Computed values

Calculations on a (100) film of RuRh3 (about 8 Å thick, with Os for the outermost Ru) with v2-sregTM yield a density of states within about 0.2 eV of the Fermi energy of 1.567 states/eV per atom.

With HSE06, we obtain for an Y_Rh center in CsCl-type rhodium aluminide (1/16 substitution) a density of states within about 0.4 eV of the Fermi energy of 0.258 states/eV per atom.

With PBEsol, we obtain for Au2 In1 Sb1 (space group Pmmn) a volume of 22.4 Å³ per atom.

With optPBE-vdW, we obtain for an Au_Pd center in Heusler ScPd2In (1/16 substitution) a density of states within about 0.4 eV of the Fermi energy of 0.547 states/eV per atom.

Calculations on Nb2 Ru3 Ta10 (space group Cm) with PBEsol yield an enthalpy of formation of -0.21 eV per atom.

Calculations on Hg3 Mg6 S5 Se1 Te3 (space group P31m) with AK13 yield an electron band mass of 0.30 mₑ.

Calculations on As1 Ru1 Se1 (0 0 1) (space group P21/c) (11.3-Å-thick slab) with r²SCAN yield a mean nearest-neighbour (NN) spacing of 2.388 Å, a slab thickness between the outermost nuclei of 9.445 Å and a minimum interatomic distance of 2.294 Å.

Calculations on CuFeCl3Br (space group P1) with TPSSh yield a calculated largest energy gap near the Fermi level of 1.429 eV, a calculated gap between the highest occupied and lowest unoccupied levels of 1.429 eV and a highest spin magnetic moment among all atomic sites of 3.807 Bohr magnetons.

Calculations on Al2 Cu2 Pt1 (space group P3m1) with r²SCAN yield a length of lattice vector a of 4.066 Å, a c-axis length of 5.120 Å, a volumetric mass density of 8.522 g/cm^3, a mean nearest-neighbour (NN) spacing of 2.468 Å and a minimum interatomic distance of 2.414 Å.

Calculations on a Zn_Si center in silicon disulfide (space group P21/c) (1/12 substitution) with MACE-MPA-0+D3(BJ) (machine-learned potential) yield an energy of substitution of 1.89 eV.

Calculations on a neutral Ga_Ge center in Fe1 Ga3 Ge2 La3 (space group P31m) (27-atom supercell, elemental reference states) with r²SCAN+rVV10 (remark: doubtful: it includes the strain energy of another functional's geometry) yield a defect formation energy of 0.59 eV.

Calculations on a neutral Li interstitial in Cs2ZrBr5I (space group I4mm) (36-atom cell) with r²SCAN yield a maximum change in position of a host atom of 0.082 Å.